DFT results

Zr3N2 (space group P-3m1, no. 164) by r2SCAN meta-GGA → mean Bader charge on zirconium atoms 1.30 e, mean Bader charge on nitrogen atoms -1.94 e
In10Ba7 (space group R-3m, no. 166) by r2SCAN meta-GGA → closest In–In contact distance 3.02 Å, nearest-neighbour bond length d(Ba–In) 3.51 Å
Hf3Mg (space group I4/mmm, no. 139) by r2SCAN meta-GGA → 450 nm reflectance 54 %, 550 nm reflectance 58 %, 633 nm reflectance 56 %, 650 nm reflectance 57 %
Sc3C2 (space group R-3c, no. 167) by r2SCAN meta-GGA → ΔE_f -0.55 eV/atom